Calculated properties

We ran HSE06 on r2SCAN geometries on an O atom (bonded to 1 In, 1 Ga and 1 Zn at 1.82 to 2.18 Å) in amorphous In-Ga-Zn-O (In:Ga:Zn = 1:4:1) (defect-free, quenched sample 5) (remark: such values missed their lab check; a learned potential made the glass) and found that its quadrupole coupling C_Q of ¹⁷O is 4.24 MHz.

We ran r2SCAN on an O atom (bonded to 1 In and 3 Zn; 3.21 Å from the defect) at interstitial H (charge -1; as a hydroxyl; nearest metals Zn at 2.3 Å, Zn at 2.5 Å, Zn at 2.7 Å, In at 2.7 Å and In at 2.7 Å) in a-In-Zn-O (cation ratio In:Zn = 1:3) (remark: such values missed their lab check; a learned potential made the glass; it may ionize in a larger cell; metals trap two of the electrons, and in HSE06 such forms are almost never as stable as charge +1) and found that its quadrupole coupling C_Q of ¹⁷O is -3.01 MHz and its field-gradient asymmetry η is 0.49.

We ran r2SCAN on an O atom (bonded to 1 In and 2 Ga; 3.08 Å from the defect) at an O vacancy (charge +2; the missing O was bonded to 1 In, 1 Ga and 2 Zn; nearest metals Zn at 2.2 Å, Ga at 2.3 Å, Zn at 2.4 Å, In at 2.6 Å and Zn at 3.4 Å) in amorphous In-Ga-Zn-O (In:Ga:Zn = 2:1:3) (remark: such values missed their lab check; a learned potential made the glass) and found that its quadrupole coupling C_Q of ¹⁷O is 5.39 MHz and its field-gradient asymmetry η is 0.16.

When an O atom (bonded to 1 Ga and 2 Zn; to 1 In, 1 Ga and 1 Zn without the defect; 2.83 Å from the defect) at interstitial H (charge -1; as a hydroxyl; nearest metals Zn at 2.3 Å, Zn at 2.4 Å, Ga at 2.6 Å, Zn at 2.8 Å and Ga at 3.1 Å) in amorphous In-Ga-Zn oxide (In:Ga:Zn = 1:2:1) is calculated with r2SCAN (remark: such values missed their lab check; a learned potential made the glass; metals trap two of the electrons, and in HSE06 such forms are almost never as stable as charge +1), the quadrupole coupling C_Q of ¹⁷O is 5.40 MHz and the field-gradient asymmetry η is 0.21.

When an O atom (bonded to 3 In and 1 Ga; 3.20 Å from the defect) at an O vacancy (charge 0; the missing O was bonded to 2 In and 1 Ga; nearest metals Ga at 1.6 Å, In at 1.9 Å, In at 2.6 Å, Ga at 3.1 Å and In at 3.6 Å) in a-In-Ga-O (cation ratio In:Ga = 2:1) is calculated with LAK on r2SCAN geometries (remark: such values missed their lab check; a learned potential made the glass), the quadrupole coupling C_Q of ¹⁷O is 2.60 MHz.

When an O atom (bonded to 3 Ga; 3.41 Å from the defect) at an O vacancy (charge 0; the missing O was bonded to 2 Ga and 1 Zn; nearest metals Ga at 1.6 Å, Ga at 1.6 Å, Zn at 2.3 Å, Ga at 2.9 Å and Ga at 3.2 Å) in a-Ga-Zn-O (cation ratio Ga:Zn = 5:1) is calculated with LAK on r2SCAN geometries (remark: such values missed their lab check; a learned potential made the glass), the quadrupole coupling C_Q of ¹⁷O is 4.17 MHz.

When an O atom (bonded to 3 Zn; 3.33 Å from the defect) at an O vacancy holding one H (charge -1; as H on metal; the missing O was bonded to 3 In and 1 Zn; nearest metals In at 2.2 Å, In at 2.2 Å, Zn at 2.3 Å, In at 2.3 Å and In at 3.1 Å) in a-In-Zn-O (cation ratio In:Zn = 1:2) is calculated with HSE06 on r2SCAN geometries (remark: such values missed their lab check; a learned potential made the glass; it may ionize in a larger cell; metals trap two of the electrons, and in HSE06 such forms are almost never as stable as charge +1), the quadrupole coupling C_Q of ¹⁷O is 4.79 MHz.

When an O atom (bonded to 2 In and 2 Zn; 3.75 Å from the defect) at interstitial H (charge -1; as a hydroxyl; nearest metals Ga at 2.3 Å, Ga at 2.4 Å, In at 2.8 Å, In at 2.8 Å and Zn at 2.9 Å) in amorphous In-Ga-Zn-O (In:Ga:Zn = 1:1:2) is calculated with r2SCAN (remark: such values missed their lab check; a learned potential made the glass; it may ionize in a larger cell; metals trap two of the electrons, and in HSE06 such forms are almost never as stable as charge +1; includes a lasting rearrangement of the glass), the quadrupole coupling C_Q of ¹⁷O is 2.69 MHz and the field-gradient asymmetry η is 0.03.

We ran LAK on r2SCAN geometries on an O atom (bonded to 2 In and 1 Ga; to 2 In and 2 Ga without the defect; 2.42 Å from the defect) at an O vacancy holding two H (charge +2; as one H on metal and a hydroxyl; the missing O was bonded to 3 Ga; nearest metals Ga at 1.9 Å, Ga at 2.2 Å, Ga at 2.3 Å, In at 3.5 Å and Ga at 3.7 Å) in a-In-Ga-O (cation ratio In:Ga = 1:5) (remark: such values missed their lab check; a learned potential made the glass) and found that its quadrupole coupling C_Q of ¹⁷O is -5.21 MHz.

We ran HSE06 on r2SCAN geometries on an O atom (bonded to 3 Ga; 3.72 Å from the defect) at an O vacancy holding two H (charge +2; as one H on metal and a hydroxyl; the missing O was bonded to 1 In and 2 Ga; nearest metals Ga at 1.8 Å, In at 2.2 Å, Ga at 2.5 Å, Ga at 3.4 Å and Ga at 3.8 Å) in amorphous In-Ga-Zn oxide (In:Ga:Zn = 2:3:1) (remark: such values missed their lab check; a learned potential made the glass) and found that its quadrupole coupling C_Q of ¹⁷O is 6.47 MHz.

When an O atom (bonded to 1 In and 3 Zn; 3.00 Å from the defect) at an O vacancy holding one H (charge -1; as H on metal; the missing O was bonded to 2 In and 2 Zn; nearest metals In at 2.0 Å, Zn at 2.0 Å, In at 2.1 Å, Zn at 2.3 Å and Ga at 3.4 Å) in amorphous In-Ga-Zn-O (In:Ga:Zn = 2:1:2) is calculated with HSE06 on r2SCAN geometries (remark: such values missed their lab check; a learned potential made the glass; it may ionize in a larger cell; metals trap two of the electrons, and in HSE06 such forms are almost never as stable as charge +1), the quadrupole coupling C_Q of ¹⁷O is 1.30 MHz.

We ran HSE06 on r2SCAN geometries on an O atom (bonded to 1 Ga and 3 Zn; to 1 Ga and 2 Zn without the defect; 2.44 Å from the defect) at an O vacancy with one H 4.1 Å away (charge +1; as H on metal; the missing O was bonded to 2 Ga and 1 Zn; the metals nearest to the vacant site are Zn at 2.0 Å, Ga at 2.5 Å, Ga at 3.3 Å, In at 3.6 Å and In at 3.7 Å) in low-density amorphous InGaZnO<sub>4</sub> (4.75 g/cm³) (remark: such values missed their lab check; a learned potential made the glass; includes a lasting rearrangement of the glass) and found that its quadrupole coupling C_Q of ¹⁷O is 3.23 MHz.

When an O atom (bonded to 3 In; 3.19 Å from the defect) at an O vacancy (charge +2; the missing O was bonded to 1 In and 2 Ga; nearest metals Ga at 1.9 Å, Ga at 2.1 Å, In at 2.1 Å, In at 3.3 Å and Ga at 3.5 Å) in amorphous In-Ga-Zn oxide (In:Ga:Zn = 3:2:1) is calculated with r2SCAN (remark: such values missed their lab check; a learned potential made the glass; includes a lasting rearrangement of the glass), the quadrupole coupling C_Q of ¹⁷O is 4.82 MHz and the field-gradient asymmetry η is 0.29.

When an O atom (bonded to 4 In; 3.77 Å from the defect) at interstitial H (charge +1; as a hydroxyl; nearest metals In at 2.4 Å, In at 2.4 Å, In at 2.5 Å, In at 2.7 Å and In at 3.5 Å) in non-crystalline In<sub>2</sub>O<sub>3</sub> is calculated with r2SCAN (remark: such values missed their lab check; a learned potential made the glass; the structure isn't a minimum in HSE06), the quadrupole coupling C_Q of ¹⁷O is -1.07 MHz and the field-gradient asymmetry η is 0.85.

When an O atom (bonded to 3 Ga; 2.44 Å from the defect) at interstitial H (charge -1; as a hydroxyl; nearest metals Ga at 2.4 Å, Ga at 2.5 Å, Ga at 2.6 Å, Ga at 2.6 Å and Ga at 2.9 Å) in non-crystalline Ga<sub>2</sub>O<sub>3</sub> is calculated with LAK on r2SCAN geometries (remark: such values missed their lab check; a learned potential made the glass; metals trap two of the electrons; includes a lasting rearrangement of the glass), the quadrupole coupling C_Q of ¹⁷O is 5.66 MHz.

When an O atom (bonded to 3 Ga; 2.87 Å from the defect) at interstitial H (charge -1; as a hydroxyl; nearest metals Ga at 2.5 Å, In at 2.5 Å, In at 2.7 Å, In at 2.7 Å and In at 2.8 Å) in a-In-Ga-O (cation ratio In:Ga = 1:1) is calculated with r2SCAN (remark: such values missed their lab check; a learned potential made the glass; it may ionize in a larger cell; metals trap two of the electrons, and in HSE06 such forms are almost never as stable as charge +1; includes a lasting rearrangement of the glass), the quadrupole coupling C_Q of ¹⁷O is 5.24 MHz and the field-gradient asymmetry η is 0.48.

When an O atom (bonded to 4 In; 2.50 Å from the defect) at an O vacancy (charge +2; the missing O was bonded to 4 In; nearest metals In at 2.0 Å, In at 2.5 Å, In at 2.9 Å, In at 3.0 Å and Zn at 3.2 Å) in amorphous In-Zn oxide (In:Zn = 5:1) is calculated with LAK on r2SCAN geometries (remark: such values missed their lab check; a learned potential made the glass; includes a lasting rearrangement of the glass), the quadrupole coupling C_Q of ¹⁷O is 1.60 MHz.

When an O atom (bonded to 3 Ga; 2.31 Å from the defect) at an O vacancy (charge 0; the missing O was bonded to 2 Ga and 1 Zn; nearest metals Zn at 1.5 Å, Ga at 1.9 Å, Ga at 2.4 Å, Ga at 2.9 Å and Zn at 3.2 Å) in amorphous Ga-Zn oxide (Ga:Zn = 1:2) is calculated with HSE06 on r2SCAN geometries (remark: such values missed their lab check; a learned potential made the glass; includes a lasting rearrangement of the glass), the quadrupole coupling C_Q of ¹⁷O is 5.72 MHz.

When an O atom (bonded to 2 In and 1 Zn; 3.91 Å from the defect) at an O vacancy with one H 3.9 Å away (charge +1; as H on metal; the missing O was bonded to 1 In and 3 Zn; the metals nearest to the vacant site are Zn at 2.0 Å, Zn at 2.1 Å, Zn at 2.4 Å, In at 2.5 Å and In at 3.0 Å) in amorphous In-Ga-Zn oxide (In:Ga:Zn = 3:1:1) is calculated with r2SCAN (remark: such values missed their lab check; a learned potential made the glass), the quadrupole coupling C_Q of ¹⁷O is 4.83 MHz and the field-gradient asymmetry η is 0.59.

When an O atom (bonded to 4 In; 3.57 Å from the defect) at an O vacancy holding one H (charge +1; as H on metal; the missing O was bonded to 3 In and 1 Ga; nearest metals In at 2.0 Å, In at 2.4 Å, Ga at 2.5 Å, In at 2.6 Å and In at 2.8 Å) in a-In-Ga-O (cation ratio In:Ga = 3:1) is calculated with HSE06 on r2SCAN geometries (remark: such values missed their lab check; a learned potential made the glass; includes a lasting rearrangement of the glass), the quadrupole coupling C_Q of ¹⁷O is 1.26 MHz.

When an O atom (bonded to 1 In and 2 Ga; 2.92 Å from the defect) at an O vacancy (charge +2; the missing O was bonded to 2 In and 2 Ga; nearest metals Ga at 2.3 Å, In at 2.4 Å, Ga at 2.4 Å, In at 2.4 Å and Ga at 3.3 Å) in a-In-Ga-O (cation ratio In:Ga = 1:2) is calculated with LAK on r2SCAN geometries (remark: such values missed their lab check; a learned potential made the glass), the quadrupole coupling C_Q of ¹⁷O is 4.98 MHz.

When an O atom (neighbours Ga at 1.91 Å (which has 3 O), In at 2.20 Å (6 O), In at 2.22 Å (5 O), In at 2.31 Å (6 O); 2.61 Å from the defect) at an O vacancy with one H 3.5 Å away (charge -1; as H on metal; the missing O was bonded to 2 In and 1 Ga; the metals nearest to the vacant site are In at 1.7 Å, In at 1.8 Å, In at 2.1 Å, In at 3.0 Å and In at 3.6 Å) in amorphous In-Ga-Zn-O (In:Ga:Zn = 4:1:1) is calculated with HSE06 on r2SCAN geometries (remark: such values missed their lab check; a learned potential made the glass; it may ionize in a larger cell; metals trap two of the electrons, and in HSE06 such forms are almost never as stable as charge +1), the quadrupole coupling C_Q of ¹⁷O is -1.04 MHz and the field-gradient asymmetry η is 0.68.

We ran HSE06 on r2SCAN geometries on an O atom (bonded to 2 Ga and 2 Zn; 3.98 Å from the defect) at an O vacancy holding two H (charge +2; as one H on metal and a hydroxyl; the missing O was bonded to 2 Ga and 1 Zn; nearest metals Ga at 1.5 Å, Zn at 2.4 Å, Ga at 2.5 Å, Zn at 3.1 Å and Zn at 3.3 Å) in a-Ga-Zn-O (cation ratio Ga:Zn = 1:1) (remark: such values missed their lab check; a learned potential made the glass; the sign means little, as η is near 1) and found that its quadrupole coupling C_Q of ¹⁷O is -2.16 MHz.

We ran r2SCAN on an O atom (bonded to 2 In and 2 Zn at 1.97 to 2.23 Å) in a-In-Zn-O (cation ratio In:Zn = 2:1) (defect-free, quenched sample 3) (remark: such values missed their lab check; a learned potential made the glass) and found that its quadrupole coupling C_Q of ¹⁷O is -0.76 MHz and its field-gradient asymmetry η is 0.12.

We ran r2SCAN on an O atom (bonded to 2 Ga and 2 Zn at 1.88 to 2.37 Å) in amorphous Ga-Zn oxide (Ga:Zn = 2:1) (defect-free, quenched sample 5) (remark: such values missed their lab check; a learned potential made the glass) and found that its quadrupole coupling C_Q of ¹⁷O is 5.92 MHz and its field-gradient asymmetry η is 0.50.

When an O atom (bonded to 1 Ga and 2 Zn; 3.39 Å from the defect) at interstitial H (charge -1; as H on metal; nearest metals Zn at 1.6 Å, Zn at 1.7 Å, Zn at 2.8 Å, Zn at 2.8 Å and Ga at 2.9 Å) in amorphous In-Ga-Zn oxide (In:Ga:Zn = 1:3:6) is calculated with r2SCAN (remark: such values missed their lab check; a learned potential made the glass; usually not the lowest form at this charge; includes a lasting rearrangement of the glass), the quadrupole coupling C_Q of ¹⁷O is 3.84 MHz and the field-gradient asymmetry η is 0.09.

We ran r2SCAN on an O atom (bonded to 1 In and 3 Zn; 2.95 Å from the defect) at interstitial H (charge -1; as a hydroxyl; nearest metals Zn at 2.5 Å, Zn at 2.5 Å, Zn at 2.5 Å, Zn at 2.6 Å and Zn at 3.1 Å) in a-In-Zn-O (cation ratio In:Zn = 1:5) (remark: such values missed their lab check; a learned potential made the glass; it may ionize in a larger cell; metals trap two of the electrons, and in HSE06 such forms are almost never as stable as charge +1; the sign means little, as η is near 1) and found that its quadrupole coupling C_Q of ¹⁷O is 1.59 MHz and its field-gradient asymmetry η is 0.93.

When an O atom (neighbours Zn at 1.93 Å (which has 4 O), In at 2.03 Å (4 O), Zn at 2.05 Å (5 O), Zn at 2.08 Å (4 O); 2.42 Å from the defect) at an O vacancy (charge +2; the missing O was bonded to 2 In and 2 Zn; nearest metals In at 2.4 Å, In at 2.7 Å, Zn at 2.7 Å, Zn at 2.7 Å and Zn at 2.7 Å) in a-In-Zn-O (cation ratio In:Zn = 1:1) is calculated with r2SCAN (remark: such values missed their lab check; a learned potential made the glass), the quadrupole coupling C_Q of ¹⁷O is 2.42 MHz and the field-gradient asymmetry η is 0.80.

We ran r2SCAN on an O atom (bonded to 2 In and 2 Zn; 3.42 Å from the defect) at an O vacancy with one H 2.5 Å away (charge -1; as H on metal; the missing O was bonded to 2 In and 2 Zn; the metals nearest to the vacant site are In at 1.6 Å, In at 1.9 Å, In at 2.5 Å, Zn at 2.5 Å and Zn at 2.8 Å) in amorphous In-Ga-Zn-O (In:Ga:Zn = 5:1:6) (remark: such values missed their lab check; a learned potential made the glass; it may ionize in a larger cell; metals trap two of the electrons, and in HSE06 such forms are almost never as stable as charge +1; includes a lasting rearrangement of the glass) and found that its quadrupole coupling C_Q of ¹⁷O is 3.81 MHz and its field-gradient asymmetry η is 0.33.

We ran LAK on r2SCAN geometries on an O atom (bonded to 4 In; 3.34 Å from the defect) at an O vacancy holding one H (charge +1; as H on metal; the missing O was bonded to 3 In and 1 Ga; nearest metals Ga at 1.9 Å, In at 2.3 Å, In at 2.5 Å, In at 2.8 Å and In at 3.5 Å) in amorphous In-Ga-Zn-O (In:Ga:Zn = 10:1:1) (remark: such values missed their lab check; a learned potential made the glass) and found that its quadrupole coupling C_Q of ¹⁷O is 3.41 MHz.